First-principles data

crystal; symmetry; system; theory; remark; E − E(Pmmm ordering) [meV/atom]
orthorhombic WVTa4; Pmma; -; LAK; doubtful: it includes the strain energy of another functional's geometry; -3.464
tetragonal GaHgZnV; I4/mmm; -; vdW-DF3-opt1; doubtful: it includes the strain energy of another functional's geometry; 1.943
PbCd2SnSe4; Pmm2; -; PBEsol; -; -15.50
orthorhombic Ru4ZrHf3; Fmmm; -; HSE06; doubtful: it includes the strain energy of another functional's geometry; -0.204
orthorhombic IrCoTa; Pmma; -; MACE-MPA-0 (machine-learned potential); -; 7.718
orthorhombic InAuAgBa2; Imm2; -; LDA; doubtful: it includes the strain energy of another functional's geometry; -4.084
monoclinic In2Bi2AgAu3; Cm; -; MS0; doubtful: it includes the strain energy of another functional's geometry; -90.16
monoclinic Ni4PtPd2Fe; Pm; -; BEEF-vdW; doubtful: it includes the strain energy of another functional's geometry; 2.752
orthorhombic InScY2N4; Pmm2; -; PET-OMat-S (machine-learned potential); -; -15.24
VPdPt; Fddd; -; mBEEF; doubtful: it includes the strain energy of another functional's geometry; -7.630
W2Mo4AlGa; P1; -; HSE06; doubtful: it includes the strain energy of another functional's geometry; -1.178
monoclinic TiZr2HfN4; C2; -; HSEsol; doubtful: it includes the strain energy of another functional's geometry; -6.137
tetragonal Rh5Ru5Cr2; P4mm; P4mm order with 62% unlike pairs; MS2; doubtful: it includes the strain energy of another functional's geometry; -8.512
orthorhombic AuCs4H3; Pmm2; -; PBEsol+D3; doubtful: it includes the strain energy of another functional's geometry; -0.052